DFT results

Formula	Space group	System	measured	Functional	Remark	Result
NiCuAl	I4mm	-	-	DFT (PBE)	-	DOS within ~0.2 eV of EF 0.441 states/eV per atom; average Fermi velocity 6.664 10⁵ m/s
YB₆	Pm3̄m	biaxially strained by +1.5% in the (111) plane	-	r2SCAN meta-GGA	-	DOS within ~0.2 eV of EF 0.118 states/eV per atom; energy relative to the unstrained structure 2.540 meV atom⁻¹; mean in-plane stress σ∥ (positive = tensile) 3.046 GPa
TlNi₂Li	P6₃/mmc	-	-	DFT (PBE)	-	DOS within ~0.2 eV of EF 0.611 states/eV per atom
InAuPdPt	Pmm2	biaxially strained by +1% in the (001) plane	-	SCAN	-	DOS within ~0.2 eV of EF 0.279 states/eV per atom; average Fermi velocity 8.413 10⁵ m/s
Al₈ZrLa	C2/m	-	-	DFT (PBEsol)	-	DOS within ~0.2 eV of EF 0.572 states/eV per atom
PtHfSi₂	Pmc2₁	-	-	PBE+SOC	-	DOS within ~0.2 eV of EF 0.492 states/eV per atom
TiB₂	P6/mmm	keeping the HfB₂ lattice	-	DFT (PBEsol)	-	DOS within ~0.2 eV of EF 0.152 states/eV per atom; average Fermi velocity 4.308 10⁵ m/s; directionally averaged bare plasma frequency 3.379 eV; free-carrier plasma energy in the ab plane 3.424 eV; intraband plasma energy for polarisation parallel to the c axis 3.288 eV; direction-averaged ρλ 24.71 10⁻¹⁶ Ω m²
ZrC	Fm-3m	on the lattice of TaC	-	DFT (PBE)	-	DOS within ~0.2 eV of EF 0.133 states/eV per atom
Ni	-	-	shear modulus = 75 GPa (fcc), Young's modulus = 206 GPa (293 K), C11 = 245 GPa (single crystal, 300 K)	r2SCAN meta-GGA	-	DOS within ~0.2 eV of EF 1.236 states/eV per atom; average Fermi velocity 3.530 10⁵ m/s; spin polarization ratio near the Fermi energy -77.07 %; Voigt–Reuss–Hill shear modulus 109.7 GPa; E_Hill 282.2 GPa; single-crystal elastic constant C11 313.6 GPa
CrTiZrN₃	P3m1	keeping the ZrTiMoN₃ lattice	-	DFT (PBE)	-	DOS within ~0.2 eV of EF 0.379 states/eV per atom; spin polarization ratio near the Fermi energy -2.64 %; maximum local spin moment 2.583 μB
Zr₂MoHfTe₈	-	free-standing 2D crystal	-	DFT (PBEsol)	doubtful	DOS within ~0.2 eV of EF 0.537 states/eV per atom
Ti2Si	R-3m	-	-	DFT-LDA	-	DOS within ~0.2 eV of EF 0.511 states/eV per atom